{"formula": "monoclinic HfZrO4 (HZO)", "sg": "No. 7", "case": "La–Y defect pair (La_Hf–Y_Zr), ordered mixed crystal", "xc": "HSE06", "remark": "the host may rearrange around La_Hf–Y_Zr(+2); the host may rearrange around La_Hf–Y_Zr(+1)", "transition level above valence band (+2/+1) [eV]": 0.42, "transition level below conduction band (+2/+1) [eV]": 5.16}
{"formula": "monoclinic Ga3 N4 Sc1", "sg": "No. 8", "case": "Si substituting for Ga (Si_Ga), site at 0.5 0 0.49, multiplicity 2, Wyckoff letter a", "xc": "HSE06", "transition level above valence band (+1/0) [eV]": 3.36, "transition level below conduction band (+1/0) [eV]": 0.03}